formula, system, functional, remark, result
amorphous In-Zn oxide (In:Zn = 1:1), "O atom (neighbours Zn at 2.02 Å (which has 4 O), In at 2.08 Å (5 O), In at 2.12 Å (5 O), In at 2.32 Å (6 O); 2.94 Å from the defect) at an O vacancy holding one H (charge +1; as H on metal; the missing O was bonded to 4 In; nearest metals In at 2.1 Å, In at 2.2 Å, In at 2.8 Å, Zn at 3.2 Å and In at 3.2 Å)", r2SCAN, "not checked against measurements; a learned potential made the glass; includes a lasting rearrangement of the glass; without the cell's charged background, about 0.2 eV higher per unit of positive charge; with the core hole its sign may differ", initial-state O 1s binding-energy shift (relative to its element's mean in the defect-free film) 0.14 eV; initial-state O 1s binding-energy shift (relative to the same atom without the defect) 0.62 eV
bare amorphous InGaZnO₄ substrate, "surface In atom (bonded to 4 O, and to C of the adsorbate; 1.1 Å below the adsorbate-free surface's top heavy atom) beside intact adsorbed AlMe3, adsorbed at an areal density of 0.86/nm²", r²SCAN+rVV10, "one small patch, and a learned potential made the glass; at best metastable, as a reacted form is lower", shortest bond length In-O 1.98 Å; longest bond length In-O 2.41 Å; bond length In-C (to the adsorbate) 2.45 Å
2H-WSe₂, "Liᵢ defect, using elemental reference phases for the atomic chemical potentials", r²SCAN+rVV10 with HSE06 band edges, a lower state may be missing; not checked against measurements, formation energy with Fermi level in mid gap -0.62 eV; most stable charge with Fermi level in mid gap 1 e
SOBr₂ + O⁺ + 2e⁻ channel in the electron ionization of gas-phase SO₂Br₂, -, B2GP-PLYP-D3(BJ)//ωB97X-D3(BJ), not checked against measurements, thermochemical threshold energy at 0 K 17.50 eV
gas-phase dissociative ionization e⁻ + GaMeBr → GaBr + CH3⁺ + 2 e⁻, -, CCSD(T)//ωB97X-D3(BJ), not checked against measurements, thermochemical threshold energy at 0 K 10.64 eV
"Cl/Si(100)-(2×1) (1 ML, one Cl per dimer atom)", "surface Si atom (bonded to Cl and 2 Si, and to Cl of the adsorbate; 1.6 Å below the adsorbate-free surface's top heavy atom) beside reacted Cl2 (split into 2 × Cl (on Si)), adsorbed at an areal density of 0.85/nm²", r²SCAN+rVV10, other products may be lower, bond length Si-Cl 2.13 Å; shortest bond length Si-Si 2.39 Å; longest bond length Si-Si 2.44 Å; bond length Si-Cl (to the adsorbate) 2.08 Å
SiH₃OC(CF₃)(CHC(CF₃)(O)) surface species on Ir(211), -, rev-vdW-DF2, "this method missed its lab check on binding energies; some starts fell apart, so it may be short-lived", harmonic free energy of adsorption at 10 Pa (200 °C) -1.14 eV; harmonic free energy of adsorption at 10 Pa (300 °C) -0.83 eV; harmonic free energy of adsorption at 10 Pa (400 °C) -0.51 eV
reaction Cu(Me-amd)* + O* → Cu(CH3NC(CH3)NCH2)* + OH* on Cu(111), "Me-amd: N,N'-dimethylacetamidinate", harmonic transition-state theory on RPBE//rev-vdW-DF2, -, "log10 of the forward rate constant in s⁻¹ (200 °C, per site at unit coverages) 6.3; log10 of the forward rate constant in s⁻¹ (300 °C, per site at unit coverages) 7.5; log10 of the forward rate constant in s⁻¹ (400 °C, per site at unit coverages) 8.3; log10 of the backward rate constant in s⁻¹ (300 °C, per site at unit coverages) 5.5"